Simulation summary

Q: What does DFT (PBE) give for the (110) surface of ordered PbSe0.5S0.5 (space group P4/mmm) (d_slab = 12.2 Å)?
A: The surface energy σ is 0.15 J/m2.

Task: estimate the r2SCAN+rVV10 result for a sheet of InGaSSe (space group P-3m1) (3 layers) (remark: doubtful).
Answer: EA 4.54 eV

Task: estimate the DFT (PBEsol) result for a (110) film of GaSb (~9 Å thick).
Answer: EA 4.05 eV

Task: estimate the optB88-vdW result for a sheet of Bi3SbSeTe5 (space group Cm) (1L) (remark: doubtful).
Answer: EA 4.33 eV